[r2SCAN+rVV10] LiInHfZrS6 (space group No. 15): E_form = -1.5 eV/atom
[DFT-r2SCAN] Be11NiSe12 (space group No. 43), (0 1 3)-oriented surface: surface energy per unit area = 0.3 J/m2
[DFT-r2SCAN] CsTi6W6N15 (space group No. 162): incompressibility = 135 GPa
[DFT-PBEsol] La4Ni3 (space group No. 220): E_form = -0.2 eV/atom
[DFT-r2SCAN] Si2BP (space group No. 122), (0 0 1)-oriented surface: surface energy per unit area = 1.7 J/m2
[DFT-HSE06] CaMo3S4 (space group No. 2): calculated Eg = 1.9 eV
[DFT-PBEsol] LaNiZn (space group No. 189): density = 7.67 g/cm³, density of states at the Fermi level = 0.73 per eV per atom
[DFT-r2SCAN] CaMnPt6Al2 (space group No. 139): E_form = -0.7 eV/atom
[DFT-r2SCAN] ScCrO3 (space group R3c), (0001) surface (remark: may be polar): surface energy per unit area = 1.8 J/m2
[DFT-r2SCAN] BeRh2O4 (space group No. 62), (1 1 1)-oriented surface (remark: may be polar): surface energy per unit area = 2.0 J/m2
[DFT-r2SCAN] Ca4UON4 (space group No. 87), face: (0 0 1): mean specific surface energy of the Wulff polyhedron = 0.97 J/m2, percentage of total facet area from the dominant form in the equilibrium morphology = 47 %, degree of flatness of the equilibrium particle shape = 1.26, elongation of the equilibrium morphology = 1, sphericity Ψ of the equilibrium particle shape = 0.83, energy of formation for a particle 5 nanometres in size = -1.704 eV/atom
[DFT-r2SCAN] Cs2Rh2Cu4As5 (space group No. 139): shear modulus G = 25 GPa, modulus of elasticity = 63 GPa
[DFT-r2SCAN] TiTa2Si2B4 (space group No. 71): calculated Eg = 0.0 eV
[r2SCAN's bands and phonons, by Fröhlich's formula] AcSCl (space group No. 216): dimensionless Fröhlich carrier–phonon coupling (greater of αe and αh, r²SCAN phonons) = 4.1
[an optimally tuned hybrid with spin-orbit coupling] Li3AgAu2Ga6O12 (space group No. 162): calculated Eg = 2.7 eV
[r2SCAN+U] PbV2O7 (space group No. 167): energy above the convex hull of competing phases = 32 meV/atom
[r2SCAN+rVV10] Li3NbSe4 (space group Pna21): average volume per atom = 24 Å³/atom
[r2SCAN+rVV10] AuPO3 (space group No. 51): E_form = -1.4 eV/atom
[DFT-r2SCAN] Ce3Si6N11 (space group No. 100): density = 4.95 g/cm³, energy above the convex hull of competing phases = -27 meV/atom, cohesive energy = 6.13 eV/atom
[DFT-r2SCAN] Ag2BeGa2O5 (space group No. 160): average volume per atom = 11 Å³/atom
[r2SCAN+rVV10] HgCdTe2 (space group No. 84): average volume per atom = 35 Å³/atom
[DFT-r2SCAN] SrO (space group No. 194), (10-10)-oriented surface (remark: on (10−10), C next to Sr, H to O and Sr): activation barrier Ea for dissociative adsorption of CH4(g) calculated with the r2SCAN functional = 0.27 eV, activation barrier Ea for CH4(ads) dissociation calculated with the r2SCAN functional = 0.47 eV, ETS for CH4 dissociation in r2SCAN = 0.27 eV
[r2SCAN+U] HgMnTe3O12 (space group No. 14) (remark: the magnetic order is undecided): total magnetic moment per atom = 0.2 μ_B/atom
[r2SCAN+D4] CuTe (space group R-3m), (10-17) surface: surface energy per unit area = 0.4 J/m2